Computed values

compound & functional & radial distance R of the 4 nearest N atoms from Ga [Å] & harmonic gallium–nitrogen stretch constant for the 4 closest nitrogen atoms [eV/Å²] \\
\hline
gallium nitride (GaN) & DFT-r2SCAN & 1.95 & 8.2 \\